First-principles data

Q: What does RPBE on r²SCAN geometries give for a neutral vacancy on the C sublattice (V(C)) in MoC [No. 187] (element-rich limits at μi = μi(pure element) or where a vacancy formation energy reaches zero, other compounds neglected) (remark: not checked against measurements)?
A: The defect formation energy (Mo-rich) is 1.50 eV and the defect formation energy (C-rich) is 1.87 eV.

Q: What does optB88-vdW//rev-vdW-DF2 give for SiClOCH(CH2N(CH3)2)(CH3) adsorbed on the nickel-terminated (100) surface of δ-phase Ni2Si (indexed with b < a < c) (remark: the same calculation in rev-vdW-DF2 missed its lab check)?
A: The formation energy (against CH4(g), NH3(g), H2O(g), SiH4(g), HCl(g) and H2(g)) is 0.29 eV.

Q: What does HISS give for substitutional N on the O site in amorphous Ga-Zn-O (Ga:Zn = 5:1) (O site, d(Ga–O) = 1.82, 1.84, 1.95 Å in the defect-free cell, EF = E_CBM, chemical potentials from ½N2 and ½O2) (remark: a learned potential made the glass; not checked against measurements, and a related check on crystals missed; one site in one model; may include the glass's own relaxation; includes a lasting rearrangement of the glass)?
A: The formation energy at charge +1 is 5.76 eV.

Task: estimate the rev-vdW-DF2 result for COOH(ads) on the mixed Sc–Si termination of ScSi(010) (unit cell edges c < a < b) (remark: this method missed its lab check; the program warned about an electronic state).
Answer: formation energy (gas-phase references: H2O, CH4, H2) 0.62 eV

Q: What does RPBE//rev-vdW-DF2 give for SiH3SiH2SiH2 adsorbate on IrSi(011) with Si termination, indexed with axes b < a < c (remark: the same calculation in rev-vdW-DF2 missed its lab check; an adsorbate has partly split; some starts fell apart, so it may be short-lived)?
A: The ΔEf [SiH4(g)/H2(g) reference] is -0.97 eV.

Q: What does HSE06 (relaxed in HSE06) give for a single N2 molecule in an interstitial position in amorphous 2:1 In-Ga oxide (site next to a void, relaxing at q = 0 to an N2 molecule with one N–In bond of 2.58 Å and no metal bond on the other N, Fermi level at the CBM, referenced to gas-phase N2) (remark: a learned potential made the glass; not checked against measurements; without dispersion; one site in one model; includes a lasting rearrangement of the glass)?
A: The formation energy at charge 0 is 1.06 eV.

Task: estimate the r²SCAN+rVV10//rev-vdW-DF2 result for CH3C(N)N* on Cu(111) (remark: the same calculation in rev-vdW-DF2 missed its lab check).
Answer: formation energy (gas-phase references: CH4, NH3, H2) 4.23 eV

Q: What does HSE06 (relaxed in HSE06) give for Cl_O in a-InGaZnO4 (cooling rate 270 K/ps) (where the host O had bonds of 1.82 Å to Ga and 2.14 and 2.32 Å to In, Fermi level at the bottom of the conduction band, with respect to 1/2 Cl2 and 1/2 O2) (remark: a learned potential made the glass; not checked against measurements; one site in one model; includes a lasting rearrangement of the glass)?
A: The formation energy at charge -1 is 2.36 eV.

Task: estimate the r²SCAN+rVV10//rev-vdW-DF2 result for Ta(HBr)NBr3 adsorbed on the N termination of epsilon-TaN(10-11) (remark: the same calculation in rev-vdW-DF2 missed its lab check; some starts fell apart, so it may be short-lived).
Answer: formation energy (reference phases: Ta(s), HBr(g), NH3(g), H2(g)) -7.93 eV

Q: What does rev-vdW-DF2 give for CF3C(O)O* on Rh(211) (remark: this method missed its lab check)?
A: The energy of formation from H2O(g), CH4(g), HF(g) and H2(g) is 3.31 eV.

Task: estimate the HSE06 result for near-interface oxygen vacancy in a-HfO2/a-InGaZn4O7 (interface 1, depth 1.0 Å into a-HfO2, CN(Hf) = 2, CN(Zn) = 1, Fermi energy at the a-InGaZn4O7 VBM, molecular O2 as reference) (remark: one site in one model; the defect moves or rebonds away from this site; not converged with the cell's size; a lower structure may be missing; not checked against measurements).
Answer: formation energy of the defect with charge q = +2 -2.59 eV

Q: What does r²SCAN+rVV10//rev-vdW-DF2 give for CC(O)CC(C)O* on Mo(321) (remark: the same calculation in rev-vdW-DF2 missed its lab check)?
A: The formation energy (gas-phase references: CH4, H2O, H2) is 4.99 eV.

Q: What does optB88-vdW//rev-vdW-DF2 give for TiCpCl adsorbed on Si-terminated C54-TiSi2(111) (remark: the same calculation in rev-vdW-DF2 missed its lab check)?
A: The formation energy (reference phases: Ti(s), CH4(g), HCl(g), H2(g)) is 2.14 eV.

Q: What does rev-vdW-DF2 give for Al(CH3CH(CH2)CH3)3Cl adsorbed on Al/Co-terminated CoAl(110) (remark: this method missed its lab check)?
A: The formation energy (reference phases: Al(s), CH4(g), HCl(g), H2(g)) is 4.98 eV.

Task: estimate the HSE06 result for F on O's site in amorphous In-Ga-Zn oxide (In:Ga:Zn = 2:1:2) (at an O site originally bonded to Ga at 1.94 Å, Zn at 1.98 Å, Zn at 1.99 Å, In at 2.22 Å, Fermi level at the conduction band minimum, against ½F2 and ½O2) (remark: a learned potential made the glass; not checked against measurements; one site in one model; in a larger cell the conduction band may take its electrons).
Answer: formation energy at charge -1 1.52 eV

Q: What does rev-vdW-DF2 give for RuO(chd) adsorbed on Ru(0001) (chd: 1,3-cyclohexadiene) (remark: this method missed its lab check)?
A: The formation energy (reference phases: Ru(s), CH4(g), H2O(g), H2(g)) is 5.14 eV.

Task: estimate the rev-vdW-DF2 result for CHCCHC on the Ni/Si-terminated NiSi(010) surface (b < a < c setting) (remark: this method missed its lab check; the surface itself rearranges).
Answer: ΔEf [CH4(g)/H2(g) reference] 5.30 eV

Task: estimate the HSE06 (relaxed in HSE06) result for O interstitial in amorphous In-Ga-Zn-O (In:Ga:Zn = 2:1:3) (at a site where it rests at charge 0 as a peroxide ion, with O bonded to Zn at 2.01 Å, Zn at 2.01 Å, Zn at 2.05 Å, and O bonded to Zn at 1.92 Å, In at 2.20 Å, Fermi level at the conduction band minimum, against ½O2) (remark: a learned potential made the glass; not checked against measurements, and a related check on crystals missed; one site in one model).
Answer: formation energy at charge 0 0.77 eV, formation energy at charge -1 0.24 eV and formation energy at charge -2 -1.02 eV

Q: What does HSE06 (relaxed in HSE06) give for Cl interstitial in amorphous In-Ga-Zn-O (In:Ga:Zn = 1:1:2) (site where the -1 charge state is a chloride anion, Cl coordinated to three Zn atoms at 2.25, 2.37 and 2.55 Å, EF at the conduction band edge, with respect to 1/2 Cl2) (remark: a learned potential made the glass; not checked against measurements; one site in one model)?
A: The formation energy at charge -1 is -0.64 eV.

Q: What does r²SCAN give for interstitial O in amorphous Ga-Zn-O with an Ga/Zn atomic ratio of 2/1 (at a site where it rests at charge 0 as a peroxide ion, with O bonded to Ga at 1.92 Å, Zn at 1.96 Å, and O bonded to Ga at 1.87 Å, Fermi level at the conduction band minimum, against ½O2) (remark: a learned potential made the glass; not checked against measurements, and a related check on crystals missed; one site in one model)?
A: The formation energy at charge -2 is -2.12 eV.

Q: What does rev-vdW-DF2 give for CCHCH(O)CHC* on Ir(111) (remark: this method missed its lab check)?
A: The formation energy (gas-phase references: CH4, H2O, H2) is 5.48 eV.

Q: What does PBEsol on r²SCAN geometries give for a neutral vacancy on the P sublattice (V(P)) in MoP [No. 187] (element-rich limits at μi = μi(pure element) or where a vacancy formation energy reaches zero, other compounds neglected) (remark: not checked against measurements)?
A: The defect formation energy (Mo-rich) is 1.69 eV and the defect formation energy (P-rich) is 3.21 eV.

Task: estimate the rev-vdW-DF2 result for Ni(CH3CH(CH3)NC(CH2)NCH(CH3)CH3)(iPr-amd) adsorbed on Si-terminated NiSi2(111) (iPr-amd: N,N'-diisopropylacetamidinate) (remark: this method missed its lab check).
Answer: formation energy (reference phases: Ni(s), CH4(g), NH3(g), H2(g)) 11.61 eV

Q: What does r²SCAN+rVV10//rev-vdW-DF2 give for Al/Rh-terminated RhAl(110) with adsorbed NH (remark: the same calculation in rev-vdW-DF2 missed its lab check)?
A: The ΔEf [NH3(g)/H2(g) reference] is -0.29 eV.

Task: estimate the HSE06 (relaxed in HSE06) result for F on O's site in amorphous In-Ga-Zn oxide (In:Ga:Zn = 1:3:6) (at an O site originally bonded to Ga at 1.82 Å, Ga at 1.90 Å, Zn at 2.02 Å, Fermi level at the conduction band minimum, against ½F2 and ½O2) (remark: a learned potential made the glass; not checked against measurements; one site in one model).
Answer: formation energy at charge +1 -0.75 eV

Task: estimate the RPBE//rev-vdW-DF2 result for adsorbed Mo(PF3)4 on Si-terminated tetragonal MoSi2(112) (remark: the same calculation in rev-vdW-DF2 missed its lab check; the surface itself rearranges).
Answer: formation energy (reference phases: Mo(s), HF(g), PH3(g), H2(g)) -4.85 eV

Q: What does rev-vdW-DF2 give for NH adsorbed on N/Ti-terminated TiN(100) (remark: this method missed its lab check)?
A: The ΔEf [NH3(g)/H2(g) reference] is 0.63 eV.

Task: estimate the rev-vdW-DF2 result for SiH2Cl adsorbed on Si-terminated NbSi2(10-12) precovered with 5.2 I per nm² (1.53 nm² cell) (remark: this method missed its lab check on clean surfaces).
Answer: formation energy (gas-phase references: SiH4, HCl, H2) -1.40 eV and ΔE_ads relative to the clean surface (positive = weaker adsorption) 0.39 eV

Q: What does RPBE//rev-vdW-DF2 give for SiH adsorbed on Si-terminated tetragonal WSi2(112) (remark: the same calculation in rev-vdW-DF2 missed its lab check)?
A: The ΔEf [SiH4(g)/H2(g) reference] is 0.01 eV.

Q: What does rev-vdW-DF2 give for Mo(NH)(PF3)2 on β-Mo2N(001) with both Mo and N atoms in the terminating layer (remark: this method missed its lab check)?
A: The ΔEf (vs. Mo(s), HF(g), PH3(g), NH3(g), H2(g)) is -5.20 eV.

Task: estimate the RPBE//rev-vdW-DF2 result for CH3CH2CH2CH2 adsorbed on Al-terminated Al3Ti(110) (remark: the same calculation in rev-vdW-DF2 missed its lab check).
Answer: ΔEf [CH4(g)/H2(g) reference] 3.37 eV

Q: What does RPBE//rev-vdW-DF2 give for TiCpCl adsorbed on Al-terminated γ-TiAl(110) (remark: the same calculation in rev-vdW-DF2 missed its lab check; may include the slab's own magnetism)?
A: The formation energy (reference phases: Ti(s), CH4(g), HCl(g), H2(g)) is 3.70 eV.